DFT results

crystal  space group  case  method  remark  result
Al6Ge5  R-3c  Au substituting for Ge (6-fold site), 1 in 20  DFT (PBEsol)  doubtful  substitution energy -0.26 eV
Zr₂AuZn  Fmmm  -  PET-OMAD-S (machine-learned potential)  -  volume 18.3 Å³ per atom
TiIr6Rh  Fm-3m  Fe substituting for Rh, 1 in 4  r2SCAN+rVV10  doubtful  net spin moment of the cell 1.887 μB
NaTaN2  I-42d  -  DFT (r2SCAN)  -  hole mass (harmonic mean over directions) 1.427 m_e
MgLaNi₂Ga₂  P3̄m1  neutral magnesium-on-nickel antisite defect (Mg_Ni), 24-atom supercell  DFT (r2SCAN)  -  mean outward shift of the defect site's first shell of neighbours 0.113 Å; largest shift of a host atom 0.191 Å
(112̄0)-oriented Ni₂Cu₄Al surface  R3m  6.4 Å slab  DFT (LDA)  -  spin polarisation near the Fermi level -29.80 %
LiInF3  P-1  (010) surface, 9.5 Å film  DFT (r2SCAN)  doubtful: it includes the strain energy of another functional's geometry  surface energy 0.99 J/m²
VMoPt4Si6  Pm  neutral Si vacancy (site 4 of 6), 24-atom cell, from the pure elements  DFT (r2SCAN)  -  defect formation energy 2.75 eV